DFT results

Q: What does DD-PBE0 on HSE06 geometries give for the yttrium–titanium complex (YHf–TiHf) in o-HfO2 (Pca21, no. 29) (charge 0, spin 1/2, about C1 symmetry, nucleus: Hf with 7 O at 2.08 to 2.20 Å, 2.13 Å from the atom with the most spin) (remark: a lower, rearranged state exists; the electron may be partly the host's own)?
A: The N↑ − N↓ in the atom's Voronoi cell is -0.007 electrons.

Task: estimate the r²SCAN+rVV10 with HSE06 band edges result for interstitial titanium (Ti_i) in cristobalite-like GeSe2 (I-42d, no. 122) (in the growth that favours it most, with chemical potentials relative to the elements of -3.09 eV for Ti) (remark: a lower state may be missing; the defect may not keep this charge in a larger cell; an unsure finite-size correction; not checked against measurements).
Answer: defect formation energy of the +4 charge state for EF at the valence band edge 0.77 eV

Task: estimate the r²SCAN+rVV10 result for cubic rocksalt (B1) AlN with magnesium and molybdenum substituting 37.5% and 12.5% of the cations, respectively (stress-free, one quasi-random Al24Mg18Mo6N48 cell).
Answer: volume per cation 18.45 Å³

Task: estimate the HSE06 on r²SCAN geometries result for a Ga atom (bonded to 4 O; 2.80 Å from the defect) at an O vacancy holding two H (charge 0; as two H on metals; the missing O was bonded to 2 Ga and 1 Zn; nearest metals Ga at 2.0 Å, Zn at 2.0 Å, Ga at 2.3 Å, Ga at 3.2 Å and Ga at 3.2 Å) in amorphous GaZnO_x (Ga/Zn = 2/1) (remark: such values missed their lab check; a learned potential made the glass).
Answer: C_Q (e²qQ/h) of ⁷¹Ga -20.1 MHz